We ran mBEEF on NbVNi₁₂In₂ (I4/mmm) (remark: doubtful: it includes the strain energy of another functional's geometry) and found that its energy of mixing from VNi6In and NbNi6In in the P4/mmm structure is 2.941 meV/atom.